Task: estimate the WC result for hexagonal VBaSe₃ (P6₃/mmc) (ferromagnetic) (remark: doubtful: it includes the strain energy of another functional's geometry).
Answer: energy of formation -1.3 eV per atom